Within DFT-r2SCAN, the (001) surface of Ca2NiPtO6 [C2/m] (ending in half a plane of Ni over O) is found to have a theoretical band gap at the surface of 0.00 eV.